crystal, symmetry, theory, remark, result
Rb2AsPS4, "P1, no. 1", DFT-LDA, doubtful, orientationally averaged effective hole mass (harmonic average) 1.607 m_0
AuBaSeF, "P4/nmm, no. 129", SG4, -, orientationally averaged effective hole mass (harmonic average) 0.428 m_0
MnInGaTe4, I-4, r2SCAN meta-GGA, not the ground state, orientationally averaged effective hole mass (harmonic average) 0.263 m_0; G_Hill 15.85 GPa; polycrystalline Young's modulus (Hill) 40.14 GPa; elastic stiffness constant C11 42.07 GPa; elastic stiffness constant C12 23.24 GPa; elastic stiffness constant C13 21.17 GPa
Pb3ZnS3Te, Pm, DFT (PBEsol), -, orientationally averaged effective hole mass (harmonic average) 0.763 m_0
ZnHg2SnTe4, "R3m, no. 160", r2SCAN meta-GGA, -, orientationally averaged effective hole mass (harmonic average) 0.409 m_0
BiAlCa2O6, "R3, no. 146", PBEsol+D3, doubtful, orientationally averaged effective hole mass (harmonic average) 3.235 m_0
Cu3YLa2O6, "C2/m, no. 12", r2SCAN+D3(BJ)-ATM, doubtful, orientationally averaged effective hole mass (harmonic average) 2.316 m_0
SnTlF3, "R-3, no. 148", MVS, -, orientationally averaged effective hole mass (harmonic average) 2.668 m_0
AgYCaTe3, "Cmcm, no. 63", DFT (PBEsol), -, orientationally averaged effective hole mass (harmonic average) 0.371 m_0
Sn2TiZrS2Se6, "Cm, no. 8", optB88-vdW, doubtful: the gap is so narrow that the bands may be inverted, orientationally averaged effective hole mass (harmonic average) 0.723 m_0
Bi2HgF8, "C2/m, no. 12", r2SCAN+rVV10, -, orientationally averaged effective hole mass (harmonic average) 1.625 m_0
CaSr2SbBrCl2, "P4/mmm, no. 123", r2SCAN meta-GGA, -, orientationally averaged effective hole mass (harmonic average) 0.375 m_0; frequency of the highest optical mode at Γ in the computed cell 241.7 cm^-1
AlIrTaLi, "F-43m, no. 216", DFT (PBEsol), -, orientationally averaged effective hole mass (harmonic average) 0.272 m_0; G_Hill 106.5 GPa; polycrystalline Young's modulus (Hill) 269.5 GPa; elastic stiffness constant C11 280.6 GPa; elastic stiffness constant C12 147.2 GPa
FrRbTiCl6, F-43m, EV93, doubtful, orientationally averaged effective hole mass (harmonic average) 2.391 m_0
Cd4PbSeTe4, "R3m, no. 160", PBEsol+D3(BJ), -, orientationally averaged effective hole mass (harmonic average) 0.291 m_0
Ga2CuAuO4, "P-6m2, no. 187", WC, doubtful: the gap is so narrow that the bands may be inverted, orientationally averaged effective hole mass (harmonic average) 0.476 m_0
RuZrLiSb, "F-43m, no. 216", r2SCAN meta-GGA, -, orientationally averaged effective hole mass (harmonic average) 0.644 m_0
HgMg3Te4, "Pm, no. 6", DFT-LDA, -, orientationally averaged effective hole mass (harmonic average) 0.280 m_0
Sc2CF2, "P-3m1, no. 164", r2SCAN meta-GGA, doubtful, orientationally averaged effective hole mass (harmonic average) 1.091 m_0
PbRhNb, "F-43m, no. 216", TASK, doubtful, orientationally averaged effective hole mass (harmonic average) 0.571 m_0
TiHf2Se4S2, "P-1, no. 2", r2SCAN+D3(BJ), -, orientationally averaged effective hole mass (harmonic average) 0.304 m_0; frequency of the highest optical mode at Γ in the computed cell 314.0 cm^-1; mixing energy relative to Hf2TiSe6 and Hf2TiS6 in the R-3 structure 1.398 meV atom⁻¹
CdRbP, "P63/mmc, no. 194", PBEsol+D3(BJ), -, orientationally averaged effective hole mass (harmonic average) 0.095 m_0; G_Hill 24.23 GPa; polycrystalline Young's modulus (Hill) 59.57 GPa; elastic stiffness constant C11 103.7 GPa; elastic stiffness constant C12 38.82 GPa
GaLuZnSe2STe, "P1, no. 1", TASK, -, orientationally averaged effective hole mass (harmonic average) 0.545 m_0
In6PAs5, "P-4m2, no. 115", r2SCAN meta-GGA, doubtful: the gap is so narrow that the bands may be inverted, orientationally averaged effective hole mass (harmonic average) 0.046 m_0